First-principles data

Within GGA-PBEsol, Nb2CN (100) (Imm2) (film 4.5 angstroms in thickness) is found to have a WF of 4.00 eV.

Within GGA-PBE, a neutral gallium interstitial in ordered In0.5Ga0.5As (Pm) (vs. pure elements, 32 atoms/cell) (remark: doubtful: it includes the strain energy of another functional's geometry) is found to have a formation energy E_f of 1.88 eV.

Within optB88-vdW, neutral hydrogen in an interstitial position in NbSSe (Pm) (vs. pure elements, 36 atoms/cell) (remark: doubtful: it includes the strain energy of another functional's geometry) is found to have a formation energy E_f of -0.47 eV.

Within HSE, ordered Cd0.5Zn0.5Se (010) (Cm) (film 4.1 angstroms in thickness) is found to have an ionisation energy of 6.54 eV.

hcp Ru (10-10) (film 18.8 angstroms in thickness) was studied in RPBE, where its WF equals 4.34 eV. Experiment gives it a work function of 4.6 eV (single crystal, (10-10) face, recommended from several methods).

Within HSE06@PBE, SnGe4STe4 (010) (Cm) (film 6.3 angstroms in thickness) is found to have an electron affinity χ of 4.10 eV.

HgMg2 (100) (Pnma) (film 6.1 angstroms in thickness) was studied in DFT-LDA, where its calculated electronic band gap equals 0.00 eV. Measurements on bulk HgMg2 (phase not stated) find a band gap of 0 eV (a metal, no gap).

Within r2SCAN+D3(BJ), a sheet of GaTeCl (Pnnm) (2 layers) is found to have a cleavage energy of 0.25 J/m2.

A neutral vacancy on the hafnium sublattice in ZrHfSe3Te (P3m1) (24-atom supercell) was studied in r2SCAN+D3(BJ), where its D(E) averaged from about 0.4 eV below to about 0.4 eV above E_F equals 0.192 states/eV per atom.

Within GGA-PBEsol, arsenic on the selenium site in Hg3SeTe2 (I-4m2) (substituted fraction x = 1/5) (remark: doubtful) is found to have a net μ_spin per cell of 0.410 μ_B and a largest local spin magnetic moment μ_spin of 0.046 μ_B.

Within GGA-PBEsol, PdPtSbBi (P3m1) is found to have a formation energy of -0.36 eV atom⁻¹.

Ti2SrBaO6 (P4/mmm) was studied in GGA-PBEsol, where its formation energy equals -3.24 eV atom⁻¹.

Within GGA-PBEsol, Ni2CoFeB2 (Fmm2) is found to have a magnetic moment of 0.43 μB/atom.

CuLaOSe (100) (P4/nmm) (film 8.1 angstroms in thickness) was studied in GGA-PBE, where its calculated electronic band gap equals 1.40 eV. Experimentally, bulk CuLaOSe (P4/nmm) has a band gap of 2.8 eV (direct).

Within GGA-PBE, a neutral C vacancy in K2PdC2 (P-3m1) (30-atom cell) (remark: doubtful) is found to have a largest local spin magnetic moment μ_spin of 0.583 μ_B.

Within GGA-PBE, selenium on the phosphorus site in zinc-blende GaP (x_Se = 12.5%) is found to have an a of 5.560 Å, a mean dopant-site bond length (CN = 4) of 2.561 Å and a relative change in volume per atom of 3.106 %.

Within vdW-DF2, BiLi3 (Immm) is found to have a volume of 20.3 Å³ per atom.

Within GGA-PBE, BiGaSrBa5O2 (Pmm2) (remark: doubtful: the cell and its end members may not have kept one structure) is found to have a ΔE_mix vs. P4/mmm Ba6GaBiO2 and P4/mmm Sr6GaBiO2 of 7.643 meV per atom.

Within r²SCAN, Ga3Na2 (I4/mmm) is found to have a maximum zone-centre vibrational frequency of the computational cell of 319.8 1/cm.

ordered Ge0.5Si0.5O2 (P21) was studied in HSE06@PBE, where its calculated minimum vertical band gap equals 6.084 eV.

Within GGA-PBEsol, a neutral vacancy on the silicon sublattice (next to 3 Ge and 1 Si) in ordered Ge0.25Si0.75 (R3m) (silicon-rich, 28 atoms/cell) (remark: doubtful: it includes the strain energy of another functional's geometry) is found to have a formation energy E_f of 3.12 eV.

A neutral vacancy on the indium sublattice (site 2 of 3) in ordered In1.5Ga0.5O3 (R3) (vs. pure elements, 40 atoms/cell) was studied in GGA-PBEsol, where its formation energy E_f equals 8.62 eV.

Zirconium on the tantalum site in TaWTiC3 (I4mm) (substituted fraction x = 1/5) was studied in PBE+rVV10L, where its D(E) averaged from about 0.4 eV below to about 0.4 eV above E_F equals 0.344 states/eV per atom.

Within r²SCAN, Al5GaAs2P4 (Cm) (remark: doubtful: it includes the strain energy of another functional's geometry) is found to have a formation energy of -0.31 eV atom⁻¹.